DFT results

Tm(SeO3)Cl (Pnma) / r²SCAN / O 2p orbital occupancy per atom 4.9 / mean energy of the filled oxygen 2p states measured from the valence band edge -2.46 eV
Ra(H2PO2)2 (Ccce) / r²SCAN+rVV10 / electron m* (∥ b) 0.58 m₀ / me* along c 0.61 m₀ / me* along a 0.79 m₀
AsPSe4 (C2/c) / r²SCAN+rVV10 / mean Bader effective charge QB of As 0.60 e / mean Bader effective charge QB of P 0.52 e / mean Bader effective charge QB of Se -0.28 e
Mn2Fe3Sb(PO4)6 (R3) / r²SCAN+U / closest P–O contact distance 1.50 angstrom / closest Fe–O contact distance 1.92 angstrom / closest Sb–O contact distance 1.93 angstrom / closest Mn–O contact distance 2.16 angstrom